DFT results

compound & space group & system & method & remark & result \\
\hline
a-In–Ga–Zn–O with cation ratio In:Ga:Zn = 1:1:2 & - & H atom (neighbours Ga at 1.56 Å (which has 3 O), Zn at 2.06 Å (4 O); nearest O at 2.29 and 2.68 Å) at interstitial H (charge -1; as H on metal; nearest metals Ga at 1.6 Å, Zn at 2.1 Å, Ga at 2.6 Å, Zn at 2.7 Å and Ga at 3.1 Å) & HSE06 on r²SCAN geometries & such values missed their lab check, which had only other elements; a learned potential made the glass; usually not the lowest form at this charge & nuclear quadrupole coupling constant C_Q of ²H 0.086 MHz; EFG asymmetry parameter η 0.08 \\
gas-phase dissociation Zr(NMe2)(OH)⁻ → Zr(NMe2)⁻ + OH & - & - & ωB97M-V//ωB97X-D3(BJ) & not checked against measurements & dissociation energy D_0 5.48 eV \\
gas-phase dissociative electron attachment e⁻ + SiCl2(OSiMe3) → SiCl2⁻ + OSiMe3 & - & - & r²SCAN-D4//ωB97X-D3(BJ) & not checked against measurements & E_th (thermochemical, 0 K) 2.63 eV \\
aqueous-phase ligand substitution [Cu(H₂O)₆]²⁺ + C₂H₆O₇P₂²⁻ → [Cu(C₂H₆O₇P₂)(H₂O)₃] + 3 H₂O & - & ligand, in any protonation state: 1-hydroxyethane-1,1-diphosphonate & ωB97M-V/C-PCM//B3LYP-D4 with no outer waters & the same calculation in ωB97M-V/SMD missed its lab check & log10 K_assoc at T = 25 °C 24.0 \\
wurtzite-type GaN with strontium substituted on 25% and zirconium on 25% of the cation sites & - & unstressed, disorder represented by a single Ga₂₄Sr₁₂Zr₁₂N₄₈ quasirandom cell & r²SCAN+rVV10 & - & effective number of nearest neighbors of Ga 3.8; mean bond length at Ga sites 1.968 angstrom; effective number of nearest neighbors of Sr 4.2; mean bond length at Sr sites 2.501 angstrom; effective number of nearest neighbors of Zr 3.8; mean bond length at Zr sites 2.080 angstrom \\
Ta at the Σ11 (113)[1-10] symmetric tilt grain boundary in fcc Rh & - & 1.19 solute atoms/nm² & PBEsol & the same calculation in r2SCAN missed its lab check; the solute's site lies off the boundary plane & min. E_seg, E(most stable segregation site) − E(most stable site in bulk Rh) -0.04 eV \\
RuSi & Pm-3m & interstitial Si & r²SCAN + defect scattering theory & not checked against measurements; may not be converged with the cell's size & specific residual resistivity (dilute limit) 18.1 μΩ cm per at.% \\
amorphous InGaZnO₄ cooled from the melt at 3 K/ps & - & Ga atom (with a share of the trapped electrons; neighbours O at 1.85, 1.91 and 1.95 Å; nearest metal Ga at 2.37 Å; 1.92 Å from the defect) at an O vacancy (charge 0; the missing O was bonded to 3 Ga; nearest metals Ga at 1.7 Å, Ga at 1.9 Å, Ga at 2.4 Å, Ga at 2.8 Å and Zn at 3.3 Å) & LAK ΔSCF on r²SCAN geometries & not checked against measurements; a learned potential made the glass & ΔE_B(Ga 2p) with respect to the pristine-film Ga average -0.20 eV \\
hydroxylated wurtzite ZnO(0001) with a bridging OH density of 5.6 × 10¹⁴ cm⁻² & - & N atom (in C6H18N3Sn; bonded to 2 C and Sn) of the adsorbed product of the step O-H* + Sn(NMe2)4 → O-Sn(NMe2)3* + HNMe2, adsorbed at a surface density of 0.92 × 10¹⁴ per cm² & r²SCAN ΔSCF on r²SCAN+rVV10 geometries & its lab check passed, but had no case like this; the slab has an unscreened polarization field; the slab's own field lowers the top's lines by roughly 0.2 eV against the substrate's; the product may have lower forms & BE(N 1s) relative to E_vac of the surface prior to adsorption (single-line experimental calibration) 401.09 eV \\
gas-phase dissociation Ru(allyl)I(CO)2⁻ → RuI(CO)2 + allyl⁻ & - & - & ωB97M-V//ωB97X-D3(BJ) & not checked against measurements & dissociation energy D_0 4.04 eV \\
Ru(0001) (clean surface) & - & reaction Ru(tmm)(CO)3 → C7H5O3Ru* + H* (by C-H scission; Ru(tmm)(CO)3 = tricarbonyl(trimethylenemethane)ruthenium) at a full inhibitor layer of butylphosphonic acid (bound by BuPO3H2 → PC4H10O3* + ½ H2; 5.7 per nm²), in-plane cell area 1.57 nm², pressure of the gas 10 Pa & transition-state theory on r²SCAN+rVV10 & not checked against measurements; a surface atom is drawn up, over an unknown barrier; from a constrained structure, not a true saddle; its electronic state is in doubt; the final products' energy is unknown; the reference layer relaxed to a lower form; with estimated vibrations & base-10 logarithm of the per-site net rate in s⁻¹ at 150 °C, assuming no competing reactions -94.5; base-10 logarithm of the per-site net rate in s⁻¹ at 250 °C, assuming no competing reactions -76.7; base-10 logarithm of the per-site net rate in s⁻¹ at 350 °C, assuming no competing reactions -64.5 \\
a-In–Ga–Zn–O with cation ratio In:Ga:Zn = 3:2:1 & - & O atom (bonded to 2 In, 1 Ga and 1 Zn at 1.87 to 2.27 Å), quenched sample no. 2, free of defects & HSE06 on r²SCAN geometries & such values missed their lab check; a learned potential made the glass & ¹⁷O quadrupole coupling constant (C_Q) -1.67 MHz \\
splitting of SiH(CH₃)₃* into co-products SiH(CH₃)₂* and CH₃* on the (110) face of molybdenum & - & - & rev-vdW-DF2 & it probably has a faster way to split & length of the breaking Si-C bond in the transition state 2.09 angstrom; imaginary frequency of the transition state (magnitude, rigid slab) 224 cm^-1; net QTAIM charge on the adsorbate in the transition state -0.53 e; ZPE correction to the forward barrier -0.09 eV \\
the gas-phase dissociative electron attachment e⁻ + Zr(CH2tBu)Cl3 → Zr(CH2tBu)Cl2 + Cl⁻ & - & - & B2GP-PLYP-D3(BJ)//ωB97X-D3(BJ) & not checked against measurements & E_th (thermochemical, 0 K) 1.67 eV \\
SiH4 adsorbed on zinc-blende ZnS(110), with one H2S for each top Zn, a third of them split into SH and H & - & coverage 0.82 per nm², intact & r²SCAN+rVV10 & not checked against measurements; the surface is metastable, as it has a lower form & E_slab+ads − E_slab − E_ads,free -0.26 eV \\
clean C54-TiSi₂(001) & - & MoCl5 adsorbed on a full inhibitor layer of butanethiol (bound by BuSH → C4H9S* + H*; 5.1 per nm²), less one molecule per cell,, 1.57 nm² of surface per supercell & transition-state theory on optB88-vdW//r²SCAN+rVV10 & not checked against measurements; the slab has a lower form; with estimated vibrations & E_a(molecular desorption, 400 °C) in the Arrhenius rate law 1.76 eV; log10 of the molecular desorption rate constant in s⁻¹ at 250 °C 0.4; log10 of the molecular desorption rate constant in s⁻¹ at 400 °C 4.3; log10 of the molecular desorption rate constant in s⁻¹ at 550 °C 6.6 \\
bare Si(100), with buckled dimers (p(2×2)) & - & one impact of a neutral 25 eV Ar atom, incident along the normal, aimed at a point 0.1 Å from the highest Si atom, on a line that passes 0.10 Å from Si at the top and 1.82 Å from Si 1.4 Å below the top, slab at 0 K, depths below the host's highest atom, negative above it & r²SCAN molecular dynamics & one trajectory, not a mean & distance from the projectile to the nearest atom at 1.2 fs 3.78 angstrom; distance from the projectile to the nearest atom at 7.1 fs 3.13 angstrom; distance from the projectile to the nearest atom at 13.1 fs 2.49 angstrom; distance from the projectile to the nearest atom at 19.2 fs 1.89 angstrom; distance from the projectile to the nearest atom at 26.4 fs 1.53 angstrom; distance from the projectile to the nearest atom at 28 fs 1.57 angstrom \\
gas-phase dissociative ionization e⁻ + GeCl3(NEtMe) → GeCl3 + NEtMe⁺ (rearranged) + 2 e⁻ & - & - & PBE0-D3(BJ)//ωB97X-D3(BJ) & not checked against measurements & E_th (thermochemical, 0 K) 8.17 eV \\
ZrO₂ in the polar orthorhombic Pca2_1 structure with La replacing 3.12% and Gd replacing 3.12% of the cations, charge-balanced by vacancies on 1.56% of the O sites & - & stress-free, one Zr₃₀LaGdO₆₃ SQS, monodomain, 1 = long axis, 3 = polarization direction with fluorite as the nonpolar reference & r2SCAN & not checked against measurements & C44 81 GPa; C55 75 GPa; C66 107 GPa \\
gas-phase reaction Ru(MeCp)(dmpd) + H2 → Ru(dmpd)H + MeCpH & - & dmpd: 2,4-dimethylpentadienyl & CCSD(T)//PBE0-D3(BJ) & not checked against measurements; the saddle lies below the separated products; oxidative addition wasn't searched & Δ‡H (one step, 298 K, from separated reactants) 190.8 kJ/mol \\
bare TiN(100) & - & C atom (bonded to 3 H and C; one of 2 alike) of intact adsorbed iPrOH, coverage 0.86 per nm² & r²SCAN ΔSCF on r²SCAN+rVV10 geometries & its lab check passed, but had no case like this; the hole is probably overscreened in this small cell & C 1s BE (vs. E_F, one-point calibration to experiment) 286.42 eV \\
monoclinic HZO & #7 & substitutional N on the O site (N(O)), polar orthorhombic phase, Hf and Zr in alternate (001) planes, charge +1, on the O site with 2 Hf at 2.04 to 2.13 Å and 1 Zr at 2.17 Å, atom: N with 1 O at 1.54 Å, 2 Hf at 2.15 to 2.20 Å and 2 Zr at 2.29 to 2.91 Å, part of the defect & HSE06 ΔSCF on r²SCAN geometries & such values missed their lab check & N 1s core-level binding energy shift relative to substitutional N on the O site in charge state -1 2.75 eV \\
bare TiN(100) versus amorphous SiO2 with 4.1 OH per nm² & - & initial uptake of tetrakis(dimethylamido)molybdenum after the inhibitor (dimethylamino)trimethylsilane (100 Pa; a layer with a one-molecule gap in each cell wherever it stays), precursor at 10 Pa & transition-state theory on rev-vdW-DF2//r²SCAN+rVV10 (no better than guessing on published processes) & this method missed its lab check on sticking probabilities; first steps on ideal surfaces, not a film's selectivity; one patch of a glass that a learned potential made; the slab has a lower form; this approach missed its lab check on selectivity; uptake on SiO2 is rough; uptake on TiN(100) may be too high & orders of magnitude in uptake-rate ratio, TiN(100) over SiO₂, at 150 °C 15.7; orders of magnitude in uptake-rate ratio, TiN(100) over SiO₂, at 250 °C 14.4 \\
a-In–Ga–Zn–O with cation ratio In:Ga:Zn = 1:3:6 & - & O atom (bonded to 1 Ga and 3 Zn at 1.89 to 2.20 Å), quenched sample no. 1, free of defects & r²SCAN with semicore states & such values missed their lab check; a learned potential made the glass & ¹⁷O quadrupole coupling constant (C_Q) 2.87 MHz \\